Simulation summary

## triclinic As<sub>3</sub>InO<sub>6</sub> (P-1), Ge dopant on an As site
r2SCAN+rVV10, against HSE06's band edges results
remark: relaxed again to an a axis 8% shorter than its try's
depth of the donor charge transition level from the CBM: 2.44 eV
acceptor ionisation energy (E<sub>A</sub> − E<sub>V</sub>): 2.05 eV
depth ΔE of the deepest defect level from the closer of E<sub>c</sub> and E<sub>v</sub>: 2.05 eV

## tetragonal Al<sub>2</sub>CuLiTe<sub>4</sub> (I-4), Ni dopant on a Cu site
r2SCAN+rVV10, against HSE06's band edges results
depth of the donor charge transition level from the CBM: 2.05 eV
acceptor ionisation energy (E<sub>A</sub> − E<sub>V</sub>): 1.74 eV
depth ΔE of the deepest defect level from the closer of E<sub>c</sub> and E<sub>v</sub>: 0.88 eV
photon energy at the acceptor emission maximum: 1.54 eV
classical barrier for nonradiative carrier capture: 2.96 eV

## As4S6 (Fd-3m), P on S's site
r2SCAN+rVV10, against HSE06's band edges results
depth of the donor charge transition level from the CBM: 1.33 eV
acceptor ionisation energy (E<sub>A</sub> − E<sub>V</sub>): 1.95 eV
depth ΔE of the deepest defect level from the closer of E<sub>c</sub> and E<sub>v</sub>: 1.33 eV
photon energy at the acceptor emission maximum: 1.39 eV
classical barrier for nonradiative carrier capture: 0.86 eV

## chalcopyrite cadmium silicon diarsenide, H at an interstitial site
r2SCAN, against HSE06's band edges results
depth of the donor charge transition level from the CBM: 0.56 eV
acceptor ionisation energy (E<sub>A</sub> − E<sub>V</sub>): 0.87 eV
depth ΔE of the deepest defect level from the closer of E<sub>c</sub> and E<sub>v</sub>: 0.56 eV
formation energy of H_i⁺ at the VBM relative to H<sub>2</sub> gas: 0.95 eV

## orthorhombic CaO<sub>7</sub>Sc<sub>2</sub>Te (Cmcm), Ar at an interstitial site
r2SCAN, against HSE06's band edges results
depth of the donor charge transition level from the CBM: 2.30 eV
acceptor ionisation energy (E<sub>A</sub> − E<sub>V</sub>): 3.31 eV
depth ΔE of the deepest defect level from the closer of E<sub>c</sub> and E<sub>v</sub>: 1.62 eV

## trigonal CuGaS<sub>4</sub>SrZn (P3<sub>1</sub>), P dopant on a S site
r2SCAN, against HSE06's band edges results
depth of the donor charge transition level from the CBM: 2.60 eV
acceptor ionisation energy (E<sub>A</sub> − E<sub>V</sub>): 1.05 eV
depth ΔE of the deepest defect level from the closer of E<sub>c</sub> and E<sub>v</sub>: 1.05 eV
photon energy at the acceptor emission maximum: 1.56 eV
classical barrier for nonradiative carrier capture: 2.36 eV

## monoclinic F<sub>4</sub>O<sub>4</sub>Sn<sub>3</sub> (C2/c), F self-interstitial
r2SCAN+rVV10, against HSE06's band edges results
depth of the donor charge transition level from the CBM: 2.18 eV
acceptor ionisation energy (E<sub>A</sub> − E<sub>V</sub>): 1.89 eV
depth ΔE of the deepest defect level from the closer of E<sub>c</sub> and E<sub>v</sub>: 1.89 eV

## hexagonal NO<sub>6</sub>P<sub>3</sub> (P-62c), H at an interstitial site
r2SCAN, against HSE06's band edges results
depth of the donor charge transition level from the CBM: 2.51 eV
acceptor ionisation energy (E<sub>A</sub> − E<sub>V</sub>): 3.67 eV
depth ΔE of the deepest defect level from the closer of E<sub>c</sub> and E<sub>v</sub>: 2.51 eV
formation energy of H_i⁺ at the VBM relative to H<sub>2</sub> gas: -2.19 eV

## chalcopyrite beryllium silicon nitride (I-42d), C dopant on a N site
r2SCAN, against HSE06's band edges results
depth of the donor charge transition level from the CBM: 3.91 eV
dopant acceptor level above the VBM: 2.31 eV
depth ΔE of the deepest defect level from the closer of E<sub>c</sub> and E<sub>v</sub>: 2.31 eV

## benitoite (BaO<sub>9</sub>Si<sub>3</sub>Ti), H at an interstitial site
r2SCAN, against HSE06's band edges results
depth of the donor charge transition level from the CBM: 1.52 eV
depth ΔE of the deepest defect level from the closer of E<sub>c</sub> and E<sub>v</sub>: 1.52 eV
formation energy of H_i⁺ at the VBM relative to H<sub>2</sub> gas: -1.95 eV

## rhombohedral AlSbTe<sub>3</sub> (R3m), H at an interstitial site
r2SCAN+rVV10, against HSE06's band edges results
depth of the donor charge transition level from the CBM: 0.77 eV
acceptor ionisation energy (E<sub>A</sub> − E<sub>V</sub>): 0.21 eV
depth ΔE of the deepest defect level from the closer of E<sub>c</sub> and E<sub>v</sub>: 0.21 eV
ΔE<sub>form</sub>(H_i, q = +1) at the VBM: 0.92 eV

## 33R-SiC (R3m), C vacancy
r2SCAN, against HSE06's band edges results
depth of the donor charge transition level from the CBM: 1.46 eV
acceptor ionisation energy (E<sub>A</sub> − E<sub>V</sub>): 2.71 eV
depth ΔE of the deepest defect level from the closer of E<sub>c</sub> and E<sub>v</sub>: 1.61 eV